First-principles data

Calculations on the WGeSi (100) surface (#72) (12.0 Å film) with LDA yield a density of states within about 0.2 eV of the Fermi energy of 0.667 states/eV per atom.

Calculations on Sb_Mg in MgO (#223) (1 in 12) with LDA yield a cell spin magnetic moment of 1 μB and a largest single-site spin moment (m_max) of 0.433 μB.

With PET-MAD-S 1.6 (machine-learned potential), we obtain for InAlSb₂ (#156) a volume of 32.1 Å^3/atom.

Calculations on the (100) surface of LuNi2Ge2 (I4/mmm) (8.1 Å film) with AM05 yield a density of states within about 0.2 eV of the Fermi energy of 0.614 states/eV per atom.